At the r²SCAN+rVV10 level, the etch step (*O)SiF3 + HCl(g) + NH3(g) → *OH + NH3(g) + SiClF3(g) (HCl breaking the last Si-O back bond, with NH3 as the proton's relay; once the site has reacted with 1 HF) on α-quartz SiO$_{2}$(0001) with a geminal silanol density of 9.7 nm⁻² (A$_{cell}$ = 1.44 nm²) shows a final-state length of the newly formed O–H bond of 0.98 angstrom.